Crystal	Space group	Case	Theory	Result
Sr2TaO4	I4/mmm	-	r²SCAN+rVV10	max. atomic moment 0.18 μB; μ_0M_s 0.00 T; magnitude of the spin polarisation of the Fermi-level density of states 0.0 %; energy of the lowest non-ferromagnetic order relative to the ferromagnetic state -11 meV per magnetic atom
ThReAl	Imma	-	r²SCAN+rVV10	D_calc 12.47 g/cm^3; formation energy with respect to competing phases 30 meV atom⁻¹; cohesive energy Ec 6.32 eV atom⁻¹; DOS at the Fermi level 0.74 per eV per atom
La3AgSiS7	P6_3	-	r²SCAN, for one domain at 0 K	unsigned longitudinal piezoelectric modulus d in the c direction 7.2 pC/N
La3AlB	Pm-3m	-	r²SCAN	net magnetic moment μ 0.00 Bohr magnetons per atom
Ba7SrTi8O24	R3m	-	r²SCAN+rVV10	volume 12.7 A^3/atom
Rb2CdSiTe4	I-42m	-	r²SCAN+rVV10	volume 34.6 A^3/atom
K2InSb2	Pnma	temperature: 300, carriers: electrons, doping: 19	r²SCAN	calculated electronic band gap of the bands employed 1.29 eV
MgNb2Si2	P4/mbm	wavelength: 633, thickness: 10	GGA-PBEsol	b* 1; metric chroma (C*) 4; solar absorptance of a flat surface 51 %; daylight transmittance at a film thickness of 10 nm 19 %; width of the spectral range with hyperbolic behavior 0.00 eV; reflectivity difference ΔR between polarisations at λ = 633 nm 6 points